First-principles data

| formula | space group | system | method | remark | result |
|---|---|---|---|---|---|
| NbTeSe | - | two-dimensional structure | LDA | - | density of electronic states g(E) within roughly 0.2 eV on either side of the Fermi level 1.022 states/eV per atom; mean in-plane stiffness (2D Young's modulus) 73.09 N/m |
| SnGe$_4$Si | C2 | - | GFN1-xTB (tight binding) | - | cell volume per atom 22.4 Å³ per atom |
| Sr$_2$NF | R-3m | - | PET-MAD-S 1.6 (machine-learned potential) | - | ΔE$_f$ -2.11 eV/atom |
| Sb2Ba2CuO6 | I4/mmm | - | PBE | - | calculated energy band gap 0.00 eV |
| ScAuGe | F-43m | - | WC | - | calculated energy band gap 0.28 eV |
| alpha-SnO | P4/nmm | +0.8% biaxial strain in the (001) plane | revPBE+D3(BJ) | without LO-TO splitting | highest-frequency Γ mode without LO–TO splitting 515 cm⁻¹ |
| Sc$_2$GaN$_3$ | I4/mmm | - | r2SCAN | doubtful: it includes the strain energy of another functional's geometry | ΔE$_f$ -1.49 eV/atom |
| MgZnSe$_2$ | P3m1 | +1.6% biaxial strain in the (0001) plane | PET-MAD-S 1.6 (machine-learned potential) | - | lowest zone-center optical phonon frequency (negative if imaginary) 58.15 cm⁻¹ |